Computed values

[DFT (LDA)] Hf2V3Cu (R-3m): density of states within about 0.2 eV of the Fermi level = 1.119 states/eV per atom
[hybrid DFT (HSE06)] MgBeSi2As4 (I-4), -3% (001) biaxial strain: mean electron mass = 0.31 electron masses